Simulation summary

the reaction RuI* → Ru* + I* on Ru/Si-terminated CsCl-type RuSi(110)
functional: harmonic transition-state theory on optB88-vdW//rev-vdW-DF2
remark: the same calculation in rev-vdW-DF2 missed its lab check on barriers
log₁₀ of the forward rate constant kf (s⁻¹) at 200 °C: 6.9
log₁₀ of the forward rate constant kf (s⁻¹) at 300 °C: 7.9
log₁₀ of the forward rate constant kf (s⁻¹) at 400 °C: 8.5
log10 kb (s⁻¹ per site, unit coverages) at 300 °C: 11.1

loss of one H atom from adsorbed HCO to the Mo(110) surface, leaving CO* and H*
functional: harmonic transition-state theory on rev-vdW-DF2
remark: this method missed its lab check on barriers
log₁₀ of the forward rate constant kf (s⁻¹) at 200 °C: 7.5
log₁₀ of the forward rate constant kf (s⁻¹) at 300 °C: 8.6
log₁₀ of the forward rate constant kf (s⁻¹) at 400 °C: 9.4
log10 kb (s⁻¹ per site, unit coverages) at 300 °C: 5.9

loss of one H atom from adsorbed CH3NC(CH3)O to the Ru(10-15) surface, leaving CH3C(O)NCH2* and H*
functional: harmonic transition-state theory on RPBE//rev-vdW-DF2
log₁₀ of the forward rate constant kf (s⁻¹) at 200 °C: 3.8
log₁₀ of the forward rate constant kf (s⁻¹) at 300 °C: 5.3
log₁₀ of the forward rate constant kf (s⁻¹) at 400 °C: 6.4
log10 kb (s⁻¹ per site, unit coverages) at 300 °C: 4.9

loss of one H atom from adsorbed NHN to the Rh(211) surface, leaving N2* and H*
functional: harmonic transition-state theory on optB88-vdW//rev-vdW-DF2
remark: the same calculation in rev-vdW-DF2 missed its lab check on barriers; the barrier may be far too high, as the path may not begin at the reactant's lowest pose
log₁₀ of the forward rate constant kf (s⁻¹) at 200 °C: 7.0
log₁₀ of the forward rate constant kf (s⁻¹) at 300 °C: 8.3
log₁₀ of the forward rate constant kf (s⁻¹) at 400 °C: 9.2
log10 kb (s⁻¹ per site, unit coverages) at 300 °C: -1.0

the reaction HCl* → Cl* + H* on Si-terminated tetragonal MoSi2(112) precovered with 4.8 Cl per nm², 1.24 nm² cell
functional: harmonic transition-state theory on rev-vdW-DF2
remark: this method missed its lab check on clean surfaces' barriers; the surface itself rearranges; the layer rearranges into a higher form than its reference, and a lower one may exist
log₁₀ of the forward rate constant kf (s⁻¹) at 200 °C: 7.9
log₁₀ of the forward rate constant kf (s⁻¹) at 300 °C: 8.7
log₁₀ of the forward rate constant kf (s⁻¹) at 400 °C: 9.3
log10 kb (s⁻¹ per site, unit coverages) at 300 °C: 1.3
log10 of the reactive sticking coefficient at 300 °C, neglecting site blocking by the layer: -4.4

decomposition of adsorbed Al(C2H5)2Cl to adsorbed Al(C2H5)Cl and adsorbed C2H5 on Al/Rh-terminated RhAl(110)
functional: harmonic transition-state theory on r2SCAN+rVV10//rev-vdW-DF2
remark: the same calculation in rev-vdW-DF2 missed its lab check on barriers
log₁₀ of the forward rate constant kf (s⁻¹) at 200 °C: 10.5
log₁₀ of the forward rate constant kf (s⁻¹) at 300 °C: 10.9
log₁₀ of the forward rate constant kf (s⁻¹) at 400 °C: 11.3
log10 kb (s⁻¹ per site, unit coverages) at 300 °C: 9.1
log10 of the reaction probability per incident gas molecule at 300 °C: 0.0

reaction Ir(Cp)* → Ir(cyclo[CCHCHCHCH])* + H* on Ir(211)
functional: harmonic transition-state theory on optB88-vdW//rev-vdW-DF2
remark: the same calculation in rev-vdW-DF2 missed its lab check on barriers
log₁₀ of the forward rate constant kf (s⁻¹) at 200 °C: 6.3
log₁₀ of the forward rate constant kf (s⁻¹) at 300 °C: 7.5
log₁₀ of the forward rate constant kf (s⁻¹) at 400 °C: 8.3
log10 kb (s⁻¹ per site, unit coverages) at 300 °C: 5.9

reaction Cu(CH3C(O)CHC(CH2)O)(acac)* → Cu(acac)* + CH3C(O)CHC(CH2)O* on Al-terminated θ-CuAl2(001), acac: acetylacetonate
functional: harmonic transition-state theory on RPBE//rev-vdW-DF2
remark: the surface itself rearranges; a bond is so stretched that an adsorbate may be little more than its pieces
log₁₀ of the forward rate constant kf (s⁻¹) at 200 °C: 7.5
log₁₀ of the forward rate constant kf (s⁻¹) at 300 °C: 8.5
log₁₀ of the forward rate constant kf (s⁻¹) at 400 °C: 9.1

the reaction C2H4* → CH2CH* + H* on Si-terminated IrSi(011) (axes b < a < c)
functional: harmonic transition-state theory on rev-vdW-DF2
remark: this method missed its lab check on barriers
log₁₀ of the forward rate constant kf (s⁻¹) at 200 °C: 6.5
log₁₀ of the forward rate constant kf (s⁻¹) at 300 °C: 7.6
log₁₀ of the forward rate constant kf (s⁻¹) at 400 °C: 8.4
log10 kb (s⁻¹ per site, unit coverages) at 300 °C: 8.2
log10 of the reaction probability per incident gas molecule at 300 °C: -0.2

the reaction CH3NH* → CH3N* + H* on Al/Sc-terminated Al3Sc(111)
functional: harmonic transition-state theory on RPBE//rev-vdW-DF2
log₁₀ of the forward rate constant kf (s⁻¹) at 200 °C: 4.7
log₁₀ of the forward rate constant kf (s⁻¹) at 300 °C: 6.2
log₁₀ of the forward rate constant kf (s⁻¹) at 400 °C: 7.2
log10 kb (s⁻¹ per site, unit coverages) at 300 °C: 1.1

decomposition of surface-bound HBr to Br* and H* on Si-terminated C54 TiSi2 (111)
functional: harmonic transition-state theory on rev-vdW-DF2
remark: this method missed its lab check on barriers; the saddle is mainly another motion than the bond's breaking
log₁₀ of the forward rate constant kf (s⁻¹) at 200 °C: 12.2
log₁₀ of the forward rate constant kf (s⁻¹) at 300 °C: 12.2
log₁₀ of the forward rate constant kf (s⁻¹) at 400 °C: 12.1
log10 kb (s⁻¹ per site, unit coverages) at 300 °C: 2.8
log10 of the reaction probability per incident gas molecule at 300 °C: -0.4

surface reaction COOH_ads → CO2_ads + H_ads on CoSi2(110), Co/Si termination
functional: harmonic transition-state theory on RPBE//rev-vdW-DF2
log₁₀ of the forward rate constant kf (s⁻¹) at 200 °C: 3.7
log₁₀ of the forward rate constant kf (s⁻¹) at 300 °C: 5.3
log₁₀ of the forward rate constant kf (s⁻¹) at 400 °C: 6.5
log10 kb (s⁻¹ per site, unit coverages) at 300 °C: 6.0

loss of one F atom from adsorbed RuF5 to the surface, forming RuF4* and F*, on Al-terminated RuAl(100)
functional: harmonic transition-state theory on RPBE//rev-vdW-DF2
remark: it probably has a faster way to split
log₁₀ of the forward rate constant kf (s⁻¹) at 200 °C: 7.8
log₁₀ of the forward rate constant kf (s⁻¹) at 300 °C: 8.8
log₁₀ of the forward rate constant kf (s⁻¹) at 400 °C: 9.6
log10 kb (s⁻¹ per site, unit coverages) at 300 °C: -7.7
log10 of the reaction probability per incident gas molecule at 300 °C: 0.0

the reaction TaI4* → TaI3* + I* on Al-terminated Al3Ta(110)
functional: harmonic transition-state theory on optB88-vdW//rev-vdW-DF2
remark: the same calculation in rev-vdW-DF2 missed its lab check on barriers
log₁₀ of the forward rate constant kf (s⁻¹) at 200 °C: 11.1
log₁₀ of the forward rate constant kf (s⁻¹) at 300 °C: 11.3
log₁₀ of the forward rate constant kf (s⁻¹) at 400 °C: 11.5
log10 kb (s⁻¹ per site, unit coverages) at 300 °C: 6.8

reaction H2* + Cl* → HCl* + H* on Al/Ni-terminated NiAl(110) precovered with 8.5 Cl per nm², 0.94 nm² cell
functional: harmonic transition-state theory on RPBE//rev-vdW-DF2
remark: the barrier may be too high, as the path starts above the reactants' lowest state; the layer rearranges into a higher form than its reference, and a lower one may exist
log10(kf/s⁻¹) at 200 °C, per site at unit coverages: -4.8
log10(kf/s⁻¹) at 300 °C, per site at unit coverages: -2.4
log10(kf/s⁻¹) at 400 °C, per site at unit coverages: -0.6
log10 kb (s⁻¹ per site, unit coverages) at 300 °C: -1.5

splitting of AlH(N(CH3)2)* into AlH* and N(CH3)2* on the Al/Ir termination of IrAl(110)
functional: harmonic transition-state theory on RPBE//rev-vdW-DF2
remark: a bond is so stretched that an adsorbate may be little more than its pieces; the barrier may be far too high, as the path may not begin at the reactant's lowest pose
log₁₀ of the forward rate constant kf (s⁻¹) at 200 °C: -6.3
log₁₀ of the forward rate constant kf (s⁻¹) at 300 °C: -3.2
log₁₀ of the forward rate constant kf (s⁻¹) at 400 °C: -1.1

decomposition of adsorbed SiCl2CH3 to adsorbed CH3 and adsorbed SiCl2 on Co/Si-terminated CoSi(100)
functional: harmonic transition-state theory on r2SCAN+rVV10//rev-vdW-DF2
remark: the same calculation in rev-vdW-DF2 missed its lab check on barriers; the slab's lower magnetic state isn't used
log₁₀ of the forward rate constant kf (s⁻¹) at 200 °C: 3.4
log₁₀ of the forward rate constant kf (s⁻¹) at 300 °C: 5.0
log₁₀ of the forward rate constant kf (s⁻¹) at 400 °C: 6.1
log10 kb (s⁻¹ per site, unit coverages) at 300 °C: 7.1

elementary step cyclo[C(CH2CH3)(SiH2)CHCHCHCH]* → cyclo[C(CH2CH3)(SiH)CHCHCHCH]* + H* on the Ni/Si-terminated NiSi(111) surface
functional: harmonic transition-state theory on RPBE//rev-vdW-DF2
remark: the surface itself rearranges; a lower path, on which other bonds change too, may exist; the barrier may be too low, as DFT didn't follow the whole path
log₁₀ of the forward rate constant kf (s⁻¹) at 200 °C: 9.9
log₁₀ of the forward rate constant kf (s⁻¹) at 300 °C: 10.5
log₁₀ of the forward rate constant kf (s⁻¹) at 400 °C: 10.8
log10 kb (s⁻¹ per site, unit coverages) at 300 °C: 1.7

the reaction Co(iPr-amd)* + O* → Co(CH3CH(CH2)NC(CH3)NCH(CH3)CH3)* + OH* on Co(0001), iPr-amd: N,N'-diisopropylacetamidinate
functional: harmonic transition-state theory on rev-vdW-DF2
remark: this method missed its lab check on barriers
log10(kf/s⁻¹) at 200 °C, per site at unit coverages: -2.3
log10(kf/s⁻¹) at 300 °C, per site at unit coverages: 0.2
log10(kf/s⁻¹) at 400 °C, per site at unit coverages: 2.0
log10 kb (s⁻¹ per site, unit coverages) at 300 °C: 1.9

the reaction Mo(NH)I2* + H* → Mo(NH)I* + HI* on Mo/N-terminated β-Mo2N(001)
functional: harmonic transition-state theory on rev-vdW-DF2
remark: this method missed its lab check on barriers; the program warned about an electronic state; only an estimate, as no saddle converged
log10(kf/s⁻¹) at 200 °C, per site at unit coverages: -10.0
log10(kf/s⁻¹) at 300 °C, per site at unit coverages: -5.9
log10(kf/s⁻¹) at 400 °C, per site at unit coverages: -3.1
log10 kb (s⁻¹ per site, unit coverages) at 300 °C: 9.1

reaction Ta(N(CH3)2)2(NH3)* → Ta(HN(CH3)2)(N(CH3)2)(NH2)* on N-terminated ε-TaN(10-11)
functional: harmonic transition-state theory on r2SCAN+rVV10//rev-vdW-DF2
remark: the same calculation in rev-vdW-DF2 missed its lab check on barriers
log₁₀ of the forward rate constant kf (s⁻¹) at 200 °C: 0.9
log₁₀ of the forward rate constant kf (s⁻¹) at 300 °C: 3.1
log₁₀ of the forward rate constant kf (s⁻¹) at 400 °C: 4.7
base-10 logarithm of the reverse reaction rate constant in s⁻¹ at 300 °C: 3.2